First-principles data

Formula; Space group; Case; Method; Remark; Result
the gas-phase ligand exchange Sn(CH3)4 + SiCl(CH3)3 → Sn(CH3)3Cl + Si(CH3)4; -; -; r2SCAN-D4//ωB97X-D3(BJ); not checked against measurements; activation enthalpy at 298 K (from separated reactants, singlet path) 195.1 kJ/mol
amorphous oxide with a metal composition of In:Ga:Zn = 2:3:1; -; "In atom (bonded to 6 O; 2.92 Å from the defect) at interstitial H (charge +1; as a hydroxyl; nearest metals In at 2.5 Å, In at 2.6 Å, In at 2.8 Å, In at 2.9 Å and Ga at 3.1 Å)"; LAK on r2SCAN geometries; "such values missed their lab check, which had only other elements; a learned potential made the glass"; quadrupole coupling C_Q of ¹¹⁵In 139 MHz
hydroxylated monoclinic HfO2(-111), with 2.3 terminal OH and 2.3 bridging OH per nm²; -; "band of the wag of CH2 bonded to Al and C (mixed with the rock of CH3 bonded to C; 2 modes per cell) at the reacting site after the step O-H* + AlEt3 → O-AlEt2* + C2H6, 1.3 nm² cell"; r2SCAN+rVV10; the product may have lower forms; share of the named motion in the band 48 %
SiC; P63mc; P on C's site at the C core of the basal 90° Shockley partial, 4H polytype, Burgers vector 1/3⟨1-100⟩, line along ⟨11-20⟩, glide plane (0001), core structure: glide set, with the single-period reconstruction, one defect per 12.3 Å of line; r2SCAN; -; "distance from P to its nearest atom (in the bulk, charge +1) 2.15 Å; Löwdin charge of P (in the bulk, charge +1) -0.11 e"
In-Ga-O in the amorphous phase (In:Ga at. ratio 1:1); -; "Ga atom (with a share of the trapped electrons; neighbours O at 1.87, 1.89 and 1.89 Å; nearest metal Ga at 2.40 Å; 3.89 Å from the defect) at interstitial H (charge -1; as a hydroxyl; nearest metals Ga at 2.6 Å, In at 2.6 Å, In at 2.6 Å, Ga at 3.1 Å and In at 3.2 Å)"; r2SCAN; "a learned potential made the glass; it may ionize in a larger cell; metals trap two of the electrons, and in HSE06 such forms are almost never as stable as charge +1; includes a lasting rearrangement of the glass"; gain of s electrons in the atom's sphere (relative to the same atom without the defect) 0.11
the reaction Si2H6* → SiH3SiH2* + H* on Si-terminated IrSi(011) (axes b < a < c) precovered with 7.6 Si per nm²; -; 1.57 nm² cell; harmonic transition-state theory on RPBE//rev-vdW-DF2; the reactant is unbound in this method, so this means little; "log10 of the forward rate constant in s⁻¹ (200 °C) 9.3; log10 of the forward rate constant in s⁻¹ (300 °C) 9.7; log10 of the forward rate constant in s⁻¹ (400 °C) 10.0"
H interstitial near the Al₂O₃/In₀.₅Ga₀.₅As(110) interface; -; 0.3 Å into the amorphous Al2O3 from interface 2, the lower (110) face of In0.5Ga0.5As against Al2O3, bonded to 1 As at charge +1, bonded to 1 Al + 1 Ga at charge -1, Fermi level at the VBM of In0.5Ga0.5As, against H2 molecules; r2SCAN; "one site in one model; includes a wider rearrangement of the stack; not checked against measurements"; formation energy (charge -1) 0.64 eV
HfZrO4; Pc; W on Hf's site next to Y on Zr's site, polar orthorhombic phase, Hf and Zr in alternate (001) planes, charge -1, spin 1, about C1 symmetry, nucleus: O with 1 W at 2.10 Å, 2 Zr at 2.15 to 2.30 Å and 1 Hf at 2.22 Å, 2.1 Å from the atom with the most spin; PBEsol on HSE06 geometries; the sign means little, as η is near 1; quadrupole coupling eQVzz/h of ¹⁷O -1.46 MHz
beta-gallium(III) oxide; C2/m; substitutional Zr impurity at the Ga site paired with a substitutional Fe impurity at the Ga site (Zr_Ga–Fe_Ga), ground-state structure at each charge state q; DD-r2SCAN; "the supercell may bias an open shell's anisotropy; not checked against measurements"; "lowest principal value of the elastic dipole (positive if it expands the crystal) (charge 0) 15.1 eV; middle principal value of the elastic dipole (positive if it expands the crystal) (charge 0) 16.5 eV; highest principal value of the elastic dipole (positive if it expands the crystal) (charge 0) 17.9 eV"
InAs(110) (bare); -; band of the symmetric N-C stretch of CH3 bonded to N (one mode per cell) at the reacting site after the step SiMe3(NMe2) → SiMe3* + NMe2*, 1.6 nm² supercell; PBEsol; the product may have lower forms; mean length of the stretching bonds 1.439 Å
Si(111), with one OH on each top Si atom; -; ordered monolayer of the silanetriol C8H20O3Si (O-H* + R-Si(OH)3 → O-Si(OH)2R* + H2O, R = octyl); BEEF-vdW on rev-vdW-DF2 geometries; "this kind of calculation missed its lab check; the silanes aren't cross-linked"; packing density with the lowest energy per molecule (out of 3.13 and 3.91) 3.13 molecules/nm²
polar orthorhombic (Pca21) Hf0.5Zr0.5O2 with Ti on 12.5% of the cation sites; -; (111) film at 0% biaxial strain, one quasi-random Hf14Zr14Ti4O64 cell, uniform polarization reversal with the polar and spacer layers swapping roles; PBEsol; "not checked against measurements; another path to the same state is lower"; switching barrier 56.5 meV per formula unit
polar orthorhombic (Pca21) Hf₀.₅Zr₀.₅O₂ with Sr on 3.12% of the cation sites and compensating vacancies on 1.56% of the O sites; -; (111)-oriented film at -2% epitaxial strain, biaxial, one Zr₁₆Hf₁₅SrO₆₃ special quasirandom structure, uniform switching through the Pbcm phase, oxygen ions passing through the cation planes; r2SCAN; not checked against measurements; "switching barrier 142.2 meV per formula unit; energy of the reversed state relative to the start, with the dopants left in place -0.1 meV per formula unit; spontaneous polarization (half the charge switched along c) 64.6 μC/cm²"
aqueous Ti(OH)₃-OTi(OH)₃ + HBr reaction (Ti–O cleavage, TiO₂ cluster model); -; 1 M pre-complexed etchant, +3 explicit H2O, new metal-ligand bond forms first; r2SCAN-D4/SMD//B3LYP-D4; "this method missed its lab check; no saddle was found, so a constrained structure stands in for it; includes the metal's uptake of water; the metal may hold too few waters; forms with a further bridge, which can be much lower, were left out"; Gibbs energy of the second transition state relative to the separated reactants (Ti-O breaks, 25 °C) 23.5 kJ/mol
the reaction SiCH3* → CH3* + Si* on Si/Ti-terminated Ti5Si3(0001); -; -; rev-vdW-DF2; "not checked against measurements; the program warned about an electronic state"; reaction energy (each species adsorbed separately) -0.57 eV
HfO₂ (amorphous) on WSe₂ (monolayer); -; "Hf atom (bonded to 6 O at 1.94 to 2.55 Å; 1.9 Å from the defect's centre; 2.4 Å into the amorphous HfO2 from the interface) at an O vacancy (charge 0; 4.2 Å into the amorphous HfO2 from the interface) in a stack"; r2SCAN ΔSCF on HSE06+D3(BJ) geometries; "atoms' shifts narrowly missed their lab check; one small model of the interface; the frozen core made Hf's shifts 21% too large in test molecules"; core-level Hf 4f binding-energy shift (relative to the mean line inside the amorphous HfO2 without the defect) -0.84 eV
Sc-doped W(110) (one substitutional Sc in the topmost layer); -; -; r2SCAN+rVV10 on rescaled rev-vdW-DF2 geometries; the same calculation in rev-vdW-DF2 missed its lab check on pure metals; "substitution energy (Sc taken from solid Sc, W returned to solid W) -1.04 eV; segregation energy (from the like site 4.4 Å deep, negative if this site is favored) -1.22 eV"
platinum; Fm3̄m; freestanding 0.68 nm (111) film, 3 atomic planes, ordered array of 7.5 H adatoms per nm² on the upper surface, at 300 K, current flow in the [12̄1] direction; RPBE on rescaled PBEsol geometries; not checked against measurements; "ballistic conductance per width 13.3 G₀/nm; ballistic conductance per cross-sectional area 1.49 ×10¹⁵ S/m²; ratio to the bulk's ballistic conductance per area 0.728; ratio to the bulk's conductivity (at the same constant relaxation time) 0.624; ratio to the clean film's ballistic conductance (along the same crystal direction) 0.866"
In-Zn-O in the amorphous phase (In:Zn at. ratio 1:2); -; "Zn atom (bonded to 4 O; 2.03 Å from the defect) at an O vacancy (charge +2; the missing O was bonded to 5 Zn; nearest metals Zn at 2.0 Å, Zn at 2.1 Å, Zn at 2.1 Å, Zn at 2.5 Å and Zn at 2.5 Å)"; r2SCAN; "such values missed their lab check; a learned potential made the glass; includes a lasting rearrangement of the glass"; "quadrupole coupling C_Q of ⁶⁷Zn -20.2 MHz; field-gradient asymmetry η 0.82"
W/Cu(100) (single W adatom, 0.25 ML S); -; -; r2SCAN+rVV10; "this method missed its lab check on metal adatoms; the added element's arrangement is assumed; one such structure, met by chance"; adsorption energy from the free atom, once it has entered or rearranged the surface -5.185 eV
wurtzite ZnO; P63mc; Cu on Zn's site next to Si on Zn's site, charge +2, C1 symmetry; PBEsol at r2SCAN's lattice; -; mean distance from Si to 4 O neighbours (for the defect's Si) 1.673 Å
Ge-Ge bond cleavage in Ge(GeH₃)₃-GeH₃ (a cluster model of germanium) by NH₂O⁻ in aqueous solution; -; microsolvated by 3 additional H2O, c(etchant) = 1 mol/L, direct path without an adduct; r2SCAN-D4/SMD//B3LYP-D4; "this method missed its lab check; ωB97M-V's barriers for Ge and SiGe are far above those from measured etch rates"; "Gibbs energy barrier at 25 °C (largest rise from the reactants or any minimum reached first) 123.0 kJ/mol; log10 of the Eyring rate per bond in s⁻¹ (25 °C, 1 mol/L of etchant) -8.7"
rutile stannic oxide; -; substitutional Mo impurity at the Sn site (Mo_Sn), ground-state structure at each charge state q; DD-r2SCAN; not checked against measurements; "relaxation volume (charge +2, Fermi level at the valence band top) -4.2 Å³; relaxation volume (charge +2, Fermi level at the conduction band bottom) 13.0 Å³; slope of the formation energy with tensile biaxial strain in the (001) plane (charge +2, Fermi level at the valence band top) 65 meV/%; slope of the formation energy with tensile strain under uniaxial stress along [100] (charge +2, Fermi level at the valence band top) 13 meV/%"
Al₂SiO₅ with an amorphous structure; -; reaction Al-O + HCl → Al-Cl + H-O of one molecule with one Al-O bond, minimum over the sampled bonds of this type; rev-vdW-DF2 on r2SCAN+rVV10 geometries; "the same calculation in r2SCAN+rVV10 missed its lab check on reaction energies; a learned potential made the glass; the search is unsure in glasses with a metal; the attacked bond doesn't fully break"; reaction energy (from the free gas and the empty glass, negative if favourable) -0.94 eV